Calculated properties

TaHgS2 [Pbcm, orthorhombic] / rev-vdW-DF2 / total magnetic moment per atom 0.00 Bohr magnetons per atom
NbP3O10 [P21/c] / r²SCAN / total magnetic moment per atom 0.00 Bohr magnetons per atom
Sn2EuCl6 [P-62m, hexagonal] / r2SCAN+rVV10 (remark: the magnetic order is undecided) / total magnetic moment per atom 0.77 Bohr magnetons per atom
SrTa2O6 [P4/mmm] / r²SCAN / total magnetic moment per atom 0.00 Bohr magnetons per atom